First-principles data

| Formula | Symmetry | System | Method | Remark | Energy of substitution [eV] |
|---|---|---|---|---|---|
| intermetallic WFePt2 | P4/mmm, #123 | Mo_W center, site fraction 1/8 | r2SCAN meta-GGA | doubtful: it includes the strain energy of another functional's geometry | -0.23 |